Calculations on Se vacancy in Zn5TeSe4 (space group I-4m2) (site 4f at 0 0.5 0.65, in the growth that favours it most) with r²SCAN with HSE06 band edges (remark: further charges may be stable) yield a midgap formation energy of 2.08 eV.
Calculations on migration of the molybdenum interstitial in bixbyite Sc2O3 (space group Ia-3, No. 206) (q = +2, unpaired electrons: 2) with r²SCAN yield a three-dimensional migration energy of 2.47 eV.